Relaxed structures from a DFT study of O on C's site next to Ti on Si's site in SiC (P63mc)

They can include metastable forms and reference structures, such as a clean host or a free molecule. Learned potentials proposed many of the starting structures, and made any amorphous part.

A periodic cell (C199OSi199Ti, charge +1, net moment 1 μB), relaxed in DD-r2SCAN (15.1% exact exchange):
400
Lattice="15.3472 0 0 -7.6736 13.2911 0 0 0 20.0951" pbc="T T T"
Si -0.001 0.001 -0.001
Si 9.208 0 -0.002
Si 12.277 0.002 0.001
Si -1.535 2.658 -0.001
Si 1.534 2.658 -0.002
Si 7.673 2.658 -0.002
Si 10.744 2.658 0.001
Si -3.069 5.316 -0.001
Si -0.001 5.316 -0.002
Si 9.208 5.316 -0.001
Si 7.674 7.975 -0.002
Si 3.069 10.633 -0.002
Si 6.139 10.633 -0.001
C 0.001 0.002 1.887
C 3.07 0.001 1.883
C 6.139 0 1.883
C 9.208 0 1.883
C 12.279 0.003 1.889
C -1.533 2.659 1.889
C 1.534 2.659 1.888
C 4.605 2.659 1.883
C 7.674 2.659 1.883
C 10.746 2.658 1.889
C -3.067 5.316 1.887
C 0 5.316 1.888
C 3.071 5.318 1.883
C 6.14 5.317 1.883
C 9.209 5.317 1.884
C -4.604 7.975 1.882
C -1.534 7.976 1.883
C 1.535 7.975 1.883
C 4.605 7.976 1.883
C 7.674 7.975 1.883
C -6.138 10.633 1.882
C -3.069 10.634 1.883
C 0 10.633 1.883
C 3.07 10.634 1.883
C 6.14 10.634 1.884
Si -0.001 1.774 2.513
Si 3.072 1.772 2.507
Si 6.141 1.772 2.508
Si 9.208 1.772 2.509
Si 12.282 1.775 2.518
Si -1.535 4.429 2.513
Si 1.538 4.432 2.506
Si 4.607 4.431 2.508
Si 7.675 4.431 2.51
Si 10.742 4.431 2.511
Si -3.069 7.091 2.508
Si 0 7.091 2.507
Si 3.071 7.091 2.508
Si 6.14 7.09 2.51
Si 9.209 7.089 2.51
Si -4.604 9.748 2.508
Si -1.534 9.748 2.509
Si 1.535 9.749 2.508
Si 4.605 9.748 2.51
Si 7.674 9.747 2.51
Si -6.137 12.404 2.508
Si -3.068 12.405 2.509
Si 0 12.406 2.51
Si 3.069 12.406 2.51
Si 6.139 12.404 2.511
C 0 1.776 4.418
C 3.073 1.772 4.403
C 6.141 1.772 4.4
C 9.209 1.771 4.4
C 12.286 1.777 4.423
C -1.532 4.43 4.418
C 1.539 4.433 4.402
C 4.607 4.431 4.401
C 7.676 4.431 4.402
C 10.744 4.432 4.402
C -3.068 7.092 4.398
C 0.002 7.092 4.403
C 3.072 7.091 4.401
C 6.141 7.09 4.402
C 9.209 7.089 4.402
C -4.603 9.748 4.399
C -1.534 9.748 4.402
C 1.535 9.749 4.4
C 4.605 9.749 4.402
C 7.675 9.748 4.402
C -6.135 12.405 4.398
C -3.068 12.406 4.402
C 0 12.405 4.402
C 3.069 12.406 4.4
C 6.14 12.406 4.402
Si 6.14 0 5.02
Si 9.208 0 5.022
Si -1.53 2.662 5.042
Si 1.544 2.66 5.004
Si 4.611 2.659 5.016
Si 7.675 2.658 5.02
Si 10.738 2.66 5.021
Si -3.075 5.325 5.016
Si 0.006 5.324 5.004
Si 3.078 5.322 5.015
Si 6.143 5.319 5.02
Si 9.209 5.318 5.023
Si -4.605 7.977 5.019
Si -1.537 7.978 5.018
Si 1.539 7.981 5.016
Si 4.608 7.978 5.02
Si 7.675 7.976 5.022
Si -6.137 10.632 5.019
Si -3.069 10.633 5.02
Si 0 10.635 5.02
Si 3.07 10.635 5.02
Si 6.14 10.633 5.023
Si -7.669 13.283 5.016
Si -4.602 13.288 5.019
Si 4.602 13.286 5.021
C 3.069 0.003 6.908
C 6.139 0 6.906
C 9.207 0 6.907
C 1.551 2.663 6.914
C 4.611 2.658 6.903
C 7.673 2.657 6.904
C 10.736 2.655 6.899
C -3.072 5.33 6.896
C 0.012 5.329 6.914
C 3.078 5.322 6.905
C 6.143 5.318 6.906
C 9.21 5.317 6.909
C -4.604 7.979 6.903
C -1.533 7.974 6.908
C 1.538 7.981 6.903
C 4.607 7.978 6.906
C 7.676 7.976 6.907
C -6.135 10.632 6.903
C -3.069 10.634 6.907
C 0 10.633 6.906
C 3.068 10.634 6.904
C 6.14 10.635 6.909
C -7.663 13.283 6.896
C 4.598 13.287 6.899
C -1.514 2.671 7.016
Si 0.053 3.575 7.429
Si 13.814 0.826 7.545
Si 1.533 0.877 7.524
Si 4.608 0.885 7.533
Si 7.674 0.886 7.536
Si 10.741 0.885 7.538
Si 6.146 3.546 7.533
Si 9.201 3.545 7.54
Si 3.098 3.554 7.524
Si 12.226 3.577 7.545
Si -1.544 6.207 7.524
Si 1.557 6.222 7.524
Si 4.616 6.21 7.533
Si 7.677 6.205 7.536
Si 10.737 6.214 7.538
Si -3.072 8.862 7.533
Si 0.001 8.865 7.533
Si 3.074 8.866 7.533
Si 6.143 8.862 7.536
Si 9.21 8.862 7.535
Si -4.604 11.517 7.533
Si -1.535 11.519 7.535
Si 1.534 11.519 7.536
Si 4.601 11.513 7.54
Si 7.68 11.509 7.538
O 0.251 3.69 9.328
C 13.812 0.706 9.386
C 1.505 0.918 9.418
C 4.6 0.889 9.425
C 7.668 0.885 9.426
C 10.739 0.884 9.426
C 6.135 3.548 9.423
C 9.176 3.544 9.428
C 3.09 3.558 9.417
C 12.122 3.635 9.386
C -1.522 6.162 9.418
C 1.557 6.214 9.417
C 4.612 6.207 9.424
C 7.673 6.206 9.425
C 10.729 6.232 9.427
C -3.067 8.855 9.424
C 0 8.856 9.425
C 3.07 8.856 9.423
C 6.141 8.859 9.425
C 9.209 8.862 9.425
C -4.608 11.524 9.424
C -1.537 11.518 9.425
C 1.53 11.515 9.426
C 4.587 11.491 9.428
C 7.692 11.492 9.427
Ti -1.533 2.659 9.833
Si 6.145 5.319 10.049
Si 9.203 5.318 10.049
Si 4.609 7.979 10.049
Si 7.675 7.976 10.049
Si -3.068 10.634 10.049
Si -0.003 10.635 10.049
Si 6.137 10.628 10.049
Si -1.535 13.288 10.049
Si 1.53 13.289 10.049
Si 3.072 0 10.051
Si 1.651 2.639 10.067
Si 4.626 2.655 10.051
Si 7.662 2.656 10.051
Si 10.707 2.661 10.054
Si 3.095 5.331 10.056
Si 12.237 5.332 10.062
Si 0.041 5.427 10.067
Si -1.534 7.978 10.051
Si 1.543 7.996 10.051
Si 10.735 7.985 10.053
Si 3.061 10.624 10.051
Si 9.213 10.621 10.053
Si 7.666 13.249 10.063
Si 4.588 13.259 10.054
C 3.063 0.002 11.928
C 6.135 -0.001 11.931
C 1.518 2.674 11.904
C 4.601 2.659 11.93
C 7.667 2.656 11.934
C 10.733 2.657 11.934
C 0.005 5.295 11.904
C 3.074 5.319 11.93
C 6.139 5.317 11.931
C 9.207 5.317 11.932
C 12.274 5.32 11.936
C -4.605 7.977 11.935
C -1.536 7.969 11.928
C 1.534 7.972 11.93
C 4.605 7.975 11.931
C 7.674 7.975 11.932
C -6.137 10.631 11.935
C -3.072 10.632 11.931
C -0.003 10.63 11.931
C 3.064 10.628 11.934
C 6.138 10.632 11.932
C 1.53 13.289 11.932
C 4.597 13.284 11.934
C 7.675 13.286 11.937
C 13.805 2.654 11.968
Si -0.03 1.775 12.553
Si 3.072 1.769 12.559
Si 6.139 1.77 12.565
Si 9.204 1.77 12.564
Si 12.282 1.775 12.554
Si -1.548 4.403 12.553
Si 1.544 4.436 12.563
Si 4.61 4.432 12.564
Si 7.674 4.429 12.562
Si 10.738 4.426 12.564
Si -3.076 7.087 12.567
Si -0.002 7.093 12.559
Si 3.074 7.094 12.564
Si 6.141 7.09 12.562
Si 9.207 7.088 12.563
Si -4.606 9.746 12.566
Si -1.537 9.747 12.562
Si 1.532 9.748 12.565
Si 4.603 9.748 12.562
Si 7.672 9.746 12.563
Si -6.144 12.401 12.567
Si -3.071 12.404 12.562
Si -0.002 12.404 12.562
Si 3.065 12.403 12.564
Si 6.133 12.403 12.564
C 0.005 1.768 14.448
C 3.063 1.775 14.443
C -1.536 4.437 14.448
C 1.532 4.429 14.444
C 4.603 4.431 14.449
C -0.001 7.082 14.443
C 3.069 7.088 14.449
C -1.537 9.745 14.449
C -3.073 12.405 14.449
C 6.135 1.771 14.451
C 9.203 1.77 14.452
C 12.267 1.767 14.454
C 7.672 4.43 14.451
C 10.741 4.429 14.452
C -3.072 7.089 14.452
C 6.138 7.088 14.45
C 9.207 7.088 14.451
C -4.606 9.746 14.453
C 1.532 9.744 14.451
C 4.603 9.746 14.451
C 7.672 9.747 14.451
C -6.14 12.403 14.452
C -0.004 12.403 14.45
C 3.065 12.402 14.452
C 6.136 12.405 14.452
Si 6.137 -0.001 15.073
Si 9.206 -0.001 15.073
Si 12.273 0 15.074
Si 15.346 0 15.072
Si 1.529 2.655 15.072
Si 4.602 2.659 15.071
Si 7.672 2.658 15.073
Si 10.741 2.654 15.074
Si 13.808 2.656 15.061
Si -0.006 5.313 15.072
Si 3.069 5.317 15.072
Si 6.14 5.317 15.073
Si 9.208 5.315 15.073
Si 12.276 5.316 15.072
Si -1.538 7.973 15.071
Si 1.534 7.973 15.071
Si 4.605 7.976 15.073
Si 7.673 7.975 15.073
Si 10.741 7.974 15.074
Si -3.072 10.632 15.073
Si -0.002 10.632 15.073
Si 3.068 10.632 15.073
Si 6.137 10.634 15.073
Si 9.206 10.631 15.074
Si -4.608 13.29 15.071
C 3.068 0.002 16.954
C 6.137 0 16.955
C 9.207 -0.001 16.957
C 15.346 0 16.956
C 1.534 2.659 16.954
C 4.601 2.658 16.954
C 7.672 2.658 16.956
C 10.74 2.658 16.958
C 13.811 2.658 16.951
C 0 5.315 16.954
C 3.068 5.316 16.954
C 6.138 5.316 16.955
C 9.207 5.316 16.957
C 12.276 5.316 16.956
C -4.605 7.974 16.957
C -1.534 7.973 16.954
C 1.533 7.973 16.954
C 4.603 7.974 16.955
C 7.673 7.974 16.956
C -6.14 10.633 16.957
C -3.07 10.633 16.955
C -0.001 10.632 16.955
C 3.068 10.632 16.956
C 6.138 10.633 16.957
C 4.602 13.289 16.958
Si 1.532 0.886 17.583
Si 4.603 0.886 17.583
Si 7.673 0.886 17.584
Si 10.742 0.886 17.585
Si 13.81 0.886 17.583
Si -0.003 3.543 17.582
Si 3.068 3.544 17.583
Si 6.138 3.544 17.583
Si 9.208 3.544 17.585
Si 12.277 3.543 17.583
Si -1.536 6.201 17.583
Si 1.533 6.202 17.583
Si 4.604 6.203 17.583
Si 7.673 6.202 17.584
Si 10.742 6.201 17.585
Si -3.07 8.86 17.583
Si -0.001 8.86 17.583
Si 3.068 8.86 17.583
Si 6.138 8.861 17.584
Si 9.207 8.86 17.584
Si -4.605 11.519 17.583
Si -1.536 11.519 17.583
Si 1.534 11.519 17.584
Si 4.603 11.519 17.585
Si 7.672 11.519 17.585
C 1.534 0.887 19.474
C 4.604 0.887 19.473
C 7.673 0.886 19.474
C 10.743 0.886 19.476
C 13.812 0.887 19.475
C -0.001 3.544 19.475
C 3.069 3.544 19.474
C 6.138 3.544 19.473
C 9.209 3.544 19.476
C 12.278 3.544 19.475
C -1.535 6.202 19.474
C 1.534 6.202 19.474
C 4.604 6.203 19.473
C 7.673 6.203 19.474
C 10.743 6.202 19.475
C -3.069 8.861 19.473
C 0 8.861 19.473
C 3.069 8.86 19.473
C 6.139 8.861 19.474
C 9.208 8.861 19.474
C -4.604 11.52 19.473
C -1.535 11.519 19.473
C 1.534 11.519 19.474
C 4.604 11.52 19.476
C 7.673 11.52 19.475
Si 3.07 0 20.092
Si 6.139 0 20.093
Si 4.604 2.658 20.092
Si 3.07 5.317 20.092
Si 6.139 5.317 20.093
Si -4.604 7.975 20.093
Si -1.535 7.975 20.092
Si 1.535 7.975 20.092
Si 4.604 7.975 20.093
Si -6.139 10.633 20.093
Si -3.069 10.633 20.092
Si 0 10.633 20.093

A periodic cell (C199OSi199Ti), relaxed in DD-r2SCAN (15.1% exact exchange):
400
Lattice="15.3472 0 0 -7.6736 13.2911 0 0 0 20.0951" pbc="T T T"
Si 3.068 0 0.001
Si 6.138 0 0.001
Si 1.533 2.658 -0.001
Si 4.603 2.659 0.002
Si -0.001 5.316 -0.001
Si 3.069 5.317 0.003
Si 6.139 5.317 0.002
Si -1.536 7.974 0.001
Si 1.534 7.974 0.002
Si 4.604 7.975 0.002
Si 7.673 7.975 -0.001
Si 10.741 7.974 0
Si -3.07 10.633 0.003
Si -0.001 10.632 0.001
Si 9.207 10.632 0
C 1.529 2.656 1.882
C 4.597 2.657 1.886
C 7.665 2.657 1.88
C 10.729 2.657 1.866
C 13.802 2.653 1.874
C -0.005 5.313 1.882
C 3.065 5.314 1.887
C 6.134 5.315 1.886
C 9.202 5.315 1.88
C 12.271 5.315 1.878
C -1.539 7.972 1.884
C 1.53 7.97 1.886
C 4.6 7.972 1.886
C 7.669 7.973 1.884
C 10.738 7.973 1.883
C -3.073 10.631 1.887
C -0.005 10.629 1.885
C 3.063 10.626 1.88
C 6.134 10.629 1.88
C 9.204 10.63 1.883
C -4.609 13.29 1.884
C -1.541 13.289 1.885
C 1.527 13.287 1.877
C 4.596 13.28 1.866
C 7.668 13.287 1.878
Si -0.008 1.767 2.501
Si 3.062 1.77 2.513
Si 6.131 1.77 2.512
Si 9.197 1.768 2.502
Si 12.257 1.76 2.481
Si -1.543 4.427 2.501
Si 1.529 4.427 2.512
Si 4.598 4.429 2.515
Si 7.668 4.428 2.511
Si 10.736 4.427 2.503
Si -3.074 7.087 2.509
Si -0.006 7.084 2.514
Si 3.065 7.085 2.515
Si 6.135 7.087 2.513
Si 9.204 7.086 2.511
Si -4.609 9.744 2.512
Si -1.54 9.743 2.515
Si 1.529 9.741 2.512
Si 4.599 9.744 2.511
Si 7.669 9.745 2.511
Si -6.143 12.402 2.509
Si -3.076 12.403 2.515
Si -0.007 12.401 2.511
Si 3.059 12.398 2.502
Si 6.132 12.401 2.503
C 12.235 1.748 4.35
C -0.016 1.766 4.389
C 3.055 1.77 4.404
C 6.124 1.769 4.403
C 9.186 1.763 4.389
C -1.549 4.42 4.389
C 1.526 4.426 4.403
C 4.596 4.428 4.407
C 7.665 4.427 4.401
C 10.733 4.425 4.393
C -3.076 7.086 4.397
C -0.01 7.078 4.404
C 3.063 7.083 4.407
C 6.133 7.086 4.404
C 9.203 7.085 4.401
C -4.61 9.743 4.402
C -1.543 9.739 4.407
C 1.524 9.736 4.403
C 4.597 9.742 4.401
C 7.668 9.744 4.401
C -6.145 12.401 4.397
C -3.081 12.402 4.407
C -0.014 12.398 4.401
C 3.05 12.39 4.389
C 6.129 12.4 4.393
Si 3.057 -0.001 5.028
Si 10.72 2.646 4.997
Si 13.763 2.63 4.958
Si 1.514 2.657 5.023
Si 4.589 2.655 5.026
Si 7.659 2.654 5.019
Si -0.012 5.3 5.023
Si 3.06 5.311 5.028
Si 6.132 5.314 5.024
Si 9.202 5.312 5.02
Si 12.27 5.315 5.009
Si -1.542 7.965 5.028
Si 1.524 7.964 5.026
Si 4.598 7.971 5.024
Si 7.669 7.972 5.023
Si 10.738 7.972 5.022
Si -3.077 10.629 5.026
Si -0.009 10.626 5.024
Si 3.058 10.623 5.019
Si 6.132 10.63 5.02
Si 9.203 10.63 5.022
Si -1.546 13.287 5.024
Si 1.52 13.283 5.015
Si 4.581 13.278 4.997
Si 7.668 13.286 5.009
C 13.696 2.591 6.799
C 3.053 0.004 6.918
C 10.702 2.644 6.879
C 1.502 2.66 6.911
C 4.583 2.657 6.912
C 7.654 2.654 6.903
C -0.015 5.288 6.911
C 3.06 5.311 6.919
C 6.133 5.315 6.909
C 9.203 5.314 6.905
C 12.271 5.319 6.892
C -1.54 7.959 6.918
C 1.523 7.958 6.912
C 4.6 7.971 6.909
C 7.671 7.974 6.907
C 10.74 7.973 6.906
C -3.077 10.629 6.913
C -0.009 10.624 6.909
C 3.055 10.618 6.903
C 6.134 10.63 6.905
C 9.205 10.631 6.906
C -1.547 13.288 6.909
C 1.518 13.282 6.9
C 4.571 13.263 6.879
C 7.672 13.285 6.892
Si -0.141 3.463 7.439
Si 13.782 0.835 7.482
Si 1.515 0.904 7.542
Si 4.593 0.886 7.539
Si 7.662 0.883 7.533
Si 10.726 0.877 7.52
Si 3.045 3.541 7.543
Si 6.126 3.543 7.536
Si 9.187 3.539 7.529
Si 12.219 3.544 7.482
Si -1.529 6.177 7.542
Si 1.52 6.184 7.543
Si 4.602 6.201 7.539
Si 7.672 6.202 7.535
Si 10.74 6.202 7.534
Si -3.072 8.854 7.538
Si -0.006 8.852 7.539
Si 3.061 8.851 7.536
Si 6.137 8.86 7.535
Si 9.207 8.86 7.536
Si -4.612 11.521 7.538
Si -1.541 11.516 7.537
Si 1.526 11.512 7.533
Si 4.589 11.504 7.529
Si 7.672 11.517 7.534
C 13.814 0.78 9.354
C 4.605 0.893 9.432
C 7.671 0.886 9.424
C 10.738 0.884 9.41
C 1.509 0.96 9.447
C 9.198 3.543 9.419
C 3.113 3.563 9.44
C 6.15 3.55 9.427
C 12.187 3.599 9.354
C -1.483 6.144 9.447
C 1.572 6.232 9.44
C 4.624 6.215 9.43
C 7.684 6.208 9.425
C 10.751 6.218 9.425
C -3.058 8.852 9.431
C 0.006 8.859 9.432
C 3.08 8.868 9.427
C 6.148 8.868 9.425
C 9.216 8.865 9.427
C -4.606 11.534 9.431
C -1.534 11.52 9.428
C 1.533 11.517 9.424
C 4.598 11.511 9.419
C 7.69 11.518 9.425
Ti -1.395 2.739 9.667
O 0.402 3.777 9.946
Si 9.208 0 10.041
Si 7.678 2.659 10.047
Si 10.739 2.657 10.032
Si 9.218 5.317 10.044
Si 7.682 7.98 10.047
Si 3.072 10.637 10.047
Si 6.144 10.641 10.044
Si 4.6 13.289 10.032
Si -0.001 0 10.053
Si 3.069 0.019 10.061
Si 6.141 0 10.05
Si 4.637 2.662 10.059
Si -3.071 5.316 10.053
Si 3.106 5.338 10.063
Si 6.155 5.322 10.05
Si -4.601 7.979 10.051
Si -1.518 7.965 10.061
Si 1.554 8.002 10.059
Si 4.617 7.986 10.05
Si -6.133 10.634 10.051
Si -3.065 10.636 10.051
Si 0.001 10.635 10.05
Si 1.672 2.693 10.174
Si 0.099 5.419 10.174
C 0.012 0.008 11.933
C 3.081 0.006 11.942
C 6.148 0.004 11.934
C 9.218 0.006 11.926
C 12.295 0.013 11.914
C -1.481 2.69 11.897
C 4.626 2.661 11.944
C 7.689 2.662 11.931
C 10.762 2.667 11.914
C -3.057 5.323 11.933
C 3.088 5.327 11.945
C 6.152 5.322 11.934
C 9.22 5.321 11.928
C -4.595 7.98 11.934
C -1.524 7.982 11.942
C 1.548 7.993 11.944
C 4.615 7.984 11.934
C 7.683 7.98 11.931
C -6.13 10.638 11.934
C -3.063 10.637 11.934
C 0.007 10.639 11.934
C 3.08 10.645 11.931
C 6.148 10.641 11.928
C 1.596 2.656 12.009
C 0.028 5.371 12.01
Si 12.331 1.803 12.512
Si 0.007 1.792 12.553
Si 3.109 1.764 12.607
Si 6.159 1.775 12.567
Si 9.23 1.779 12.553
Si -1.515 4.427 12.553
Si 1.563 4.447 12.606
Si 4.623 4.435 12.571
Si 7.688 4.434 12.56
Si 10.757 4.434 12.554
Si -3.061 7.092 12.565
Si 0.013 7.128 12.607
Si 3.082 7.103 12.571
Si 6.149 7.095 12.562
Si 9.217 7.092 12.56
Si -4.598 9.751 12.564
Si -1.529 9.756 12.565
Si 1.548 9.764 12.567
Si 4.614 9.758 12.56
Si 7.681 9.753 12.56
Si -6.132 12.411 12.565
Si -3.059 12.406 12.565
Si 0.011 12.412 12.56
Si 3.086 12.421 12.553
Si 6.149 12.416 12.554
C 9.221 1.778 14.444
C 12.294 1.782 14.427
C 7.683 4.435 14.45
C 10.753 4.436 14.445
C 9.216 7.093 14.45
C 4.612 9.753 14.45
C 7.681 9.752 14.45
C 3.08 12.414 14.444
C 6.148 12.411 14.445
C 0.016 1.777 14.453
C 3.092 1.771 14.481
C 6.152 1.775 14.455
C -1.523 4.443 14.453
C 1.55 4.439 14.479
C 4.615 4.434 14.459
C -3.061 7.095 14.454
C 0.01 7.11 14.481
C 3.078 7.096 14.459
C 6.146 7.093 14.452
C -4.597 9.751 14.453
C -1.528 9.754 14.454
C 1.544 9.757 14.455
C -6.129 12.41 14.454
C -3.06 12.408 14.454
C 0.009 12.411 14.45
Si 0.009 0.007 15.07
Si 6.148 0.003 15.074
Si 9.219 0.006 15.066
Si 12.289 0.014 15.058
Si -1.523 2.665 15.061
Si 1.546 2.659 15.082
Si 4.621 2.662 15.086
Si 7.687 2.662 15.07
Si 10.76 2.661 15.058
Si -3.059 5.321 15.07
Si 0.006 5.327 15.082
Si 3.083 5.325 15.086
Si 6.15 5.321 15.074
Si 9.218 5.32 15.069
Si -4.598 7.979 15.073
Si -1.531 7.985 15.084
Si 1.546 7.988 15.086
Si 4.613 7.982 15.074
Si 7.681 7.979 15.071
Si -6.132 10.637 15.073
Si -3.063 10.637 15.075
Si 0.007 10.64 15.074
Si 3.079 10.643 15.07
Si 6.147 10.64 15.069
Si -4.594 13.289 15.084
C 12.283 0.005 16.946
C 10.75 2.661 16.946
C 0.005 0.002 16.955
C 3.075 -0.001 16.964
C 6.143 0.002 16.957
C 9.213 0.003 16.951
C -1.529 2.662 16.95
C 1.541 2.66 16.963
C 4.613 2.662 16.965
C 7.679 2.661 16.953
C -3.066 5.32 16.955
C 0.005 5.322 16.963
C 3.077 5.321 16.966
C 6.145 5.32 16.958
C 9.213 5.32 16.952
C -4.601 7.978 16.957
C -1.533 7.98 16.964
C 1.542 7.981 16.965
C 4.61 7.979 16.958
C 7.678 7.978 16.955
C -6.135 10.635 16.957
C -3.066 10.635 16.959
C 0.003 10.636 16.957
C 3.074 10.637 16.953
C 6.144 10.636 16.952
Si 1.538 0.887 17.587
Si 4.609 0.888 17.589
Si 7.678 0.888 17.582
Si 10.748 0.889 17.575
Si 13.816 0.89 17.577
Si 0.003 3.546 17.584
Si 3.075 3.547 17.59
Si 6.146 3.548 17.587
Si 9.214 3.547 17.577
Si 12.283 3.546 17.577
Si -1.533 6.205 17.587
Si 1.54 6.206 17.59
Si 4.611 6.207 17.589
Si 7.679 6.205 17.583
Si 10.747 6.205 17.582
Si -3.068 8.864 17.589
Si 0.003 8.865 17.589
Si 3.076 8.866 17.587
Si 6.144 8.864 17.583
Si 9.211 8.863 17.584
Si -4.601 11.519 17.589
Si -1.532 11.521 17.586
Si 1.539 11.522 17.582
Si 4.609 11.523 17.577
Si 7.677 11.521 17.582
C 1.534 0.885 19.475
C 4.604 0.886 19.477
C 7.672 0.886 19.472
C 10.741 0.886 19.465
C 13.812 0.885 19.467
C -0.001 3.544 19.473
C 3.07 3.545 19.478
C 6.138 3.546 19.476
C 9.205 3.546 19.466
C 12.276 3.545 19.467
C -1.536 6.203 19.475
C 1.535 6.203 19.478
C 4.605 6.203 19.478
C 7.673 6.203 19.473
C 10.742 6.203 19.472
C -3.071 8.861 19.478
C 0 8.861 19.477
C 3.07 8.86 19.476
C 6.139 8.86 19.473
C 9.208 8.861 19.474
C -4.604 11.518 19.478
C -1.535 11.519 19.476
C 1.534 11.518 19.472
C 4.604 11.516 19.466
C 7.673 11.518 19.472
Si 9.207 -0.001 20.089
Si 15.345 -0.001 20.09
Si 7.672 2.659 20.092
Si 10.738 2.659 20.082
Si 13.81 2.657 20.087
Si 9.207 5.316 20.091
Si 12.275 5.316 20.09
Si 3.069 10.632 20.092
Si 6.138 10.632 20.091
Si 4.602 13.287 20.082
